Simulation summary

According to transition-state theory on HSE06-D3(BJ)//r²SCAN+rVV10, the reaction O-H* + Mo(NtBu)2(NMe2)2 → O-Mo(NtBu)2(NMe2)* + HNMe2 (Mo(NtBu)2(NMe2)2 = bis(tert-butylimido)bis(dimethylamido)molybdenum) at a full inhibitor layer of acetic acid (bound by AcOH + OH* → C2H3O2* + H2O; 3.4 per nm²), less one molecule per cell, on amorphous SiO2 with 4.1 OH per nm² (1.45 nm² cell, gas at 10 Pa) (remark: not checked against measurements; an unconfirmed saddle; one patch of a glass that a learned potential made; the slab has a lower form; with estimated vibrations) has an Arrhenius activation energy E_a with the adsorbed state as initial state, T = 250 °C of 0.10 eV, a decadic logarithm of the rate coefficient in s⁻¹ for reaction out of the adsorbed state at 250 °C of 11.4, a log10 of the rate constant of the reverse reaction in s⁻¹ at 250 °C of 11.5 and a log10 of the reaction probability per surface collision at 250 °C of -0.1.